DFT results

rev-vdW-DF2 gives the band of the bend of OH bonded to Hf and Zr (one mode per cell) at the reacting site after the step Zr-O-H* + Hf(NMe2)4 → Zr-O-Hf(NMe2)3* + HNMe2 (earlier: ZrCl4 binds at O-H and loses Cl as HCl, then H2O replaces the grafted group's Cl with OH, releasing HCl (three times)) on hydroxylated (101) face of α-cristobalite SiO2 with 4.9 OH nm⁻² present as single silanols (1.6 nm² per periodic cell) (remark: such values missed their lab check in r2SCAN+rVV10; the product may have lower forms) a harmonic wavenumber of 458 cm⁻¹.